PBEsol+U run on Ti3NO3 (R-3m) finished: density of states within about 0.4 eV of the Fermi energy = 0.497 states/eV per atom